iridium silicide IrSi (P4/nmm) by MS2 (remark: doubtful) → average band velocity magnitude at E<sub>F</sub> 4.478 10⁵ m/s
gold boride AuB (P4/nmm), cell parameters taken from IrB by TM (remark: doubtful) → average band velocity magnitude at E<sub>F</sub> 6.127 10⁵ m/s
VPt3 (Pm-3m), +1.5% uniaxial strain along [001] by PBEsol (remark: doubtful) → average band velocity magnitude at E<sub>F</sub> 2.476 10⁵ m/s
intermetallic ScLa<sub>2</sub> (I4/mmm) by PBEsol (remark: doubtful) → average band velocity magnitude at E<sub>F</sub> 2.409 10⁵ m/s
Rh (P63/mmc) by MS2 (remark: doubtful) → average band velocity magnitude at E<sub>F</sub> 4.289 10⁵ m/s
SeTeY<sub>2</sub> (R3m), -1.5% axial strain in the [11-20] direction by r2SCAN (remark: doubtful) → average band velocity magnitude at E<sub>F</sub> 2.937 10⁵ m/s
MgLaGa2 (P4/mmm) by LDA (remark: doubtful) → average band velocity magnitude at E<sub>F</sub> 5.324 10⁵ m/s
intermetallic Ir<sub>2</sub>CdAl (P4/mmm), cell parameters taken from Ir<sub>2</sub>ZnAl by BLYP (remark: doubtful) → average band velocity magnitude at E<sub>F</sub> 7.754 10⁵ m/s
intermetallic Ba<sub>2</sub>SrNa (F-43m), cell parameters taken from Ba<sub>2</sub>SrCa by LAK (remark: doubtful) → average band velocity magnitude at E<sub>F</sub> 2.519 10⁵ m/s
intermetallic IrAu<sub>3</sub> (Pm-3m) by vdW-DF-cx → average band velocity magnitude at E<sub>F</sub> 3.747 10⁵ m/s
tantalum germanide TaGe (Cmcm) by r2SCAN (remark: doubtful) → average band velocity magnitude at E<sub>F</sub> 3.865 10⁵ m/s
NiAuBi2 (P-3m1) by HSE06 (remark: doubtful) → average band velocity magnitude at E<sub>F</sub> 8.211 10⁵ m/s
intermetallic ZrZn (P4/mmm) by PBEsol (remark: doubtful) → average band velocity magnitude at E<sub>F</sub> 3.003 10⁵ m/s, intraband plasma frequency ω<sub>p</sub> (isotropic average) 1.957 eV, orientation-averaged ρλ product 52.25 10⁻¹⁶ Ω m²
intermetallic CuAg (P-3m1) by HSE06 (remark: doubtful) → average band velocity magnitude at E<sub>F</sub> 13.63 10⁵ m/s
tungsten zirconium germanide WZrGe<sub>2</sub> (P-6m2), cell parameters taken from WTiGe<sub>2</sub> by HSE06 → average band velocity magnitude at E<sub>F</sub> 5.281 10⁵ m/s
intermetallic TaZr<sub>2</sub> (I4/mmm) by optB86b-vdW (remark: doubtful) → average band velocity magnitude at E<sub>F</sub> 2.738 10⁵ m/s
intermetallic RuPdGa<sub>2</sub> (P4/mmm) by HSE06 (remark: doubtful) → average band velocity magnitude at E<sub>F</sub> 7.625 10⁵ m/s
intermetallic Ni<sub>2</sub>CuGa (P4/mmm) by PBEsol (remark: doubtful) → average band velocity magnitude at E<sub>F</sub> 3.810 10⁵ m/s
HfZrLiAg (P4mm) by HISS (remark: doubtful) → average band velocity magnitude at E<sub>F</sub> 5.002 10⁵ m/s
CuSn2 (R-3m), on the lattice of AuSn2 by PBEsol (remark: doubtful) → average band velocity magnitude at E<sub>F</sub> 9.035 10⁵ m/s
intermetallic WNbMoAl (P4mm) by vdW-DF3-opt1 (remark: doubtful) → average band velocity magnitude at E<sub>F</sub> 2.872 10⁵ m/s
Ba2AgCu (P4/mmm) by LDA (remark: doubtful) → average band velocity magnitude at E<sub>F</sub> 4.045 10⁵ m/s
α-VIr (Cmmm), -1% uniaxial strain along [100] by PBEsol+SOC → average band velocity magnitude at E<sub>F</sub> 2.596 10⁵ m/s
intermetallic BaSrPdZn (R3m), cell parameters taken from BaSrPdAl by HSE06 (remark: doubtful) → average band velocity magnitude at E<sub>F</sub> 4.322 10⁵ m/s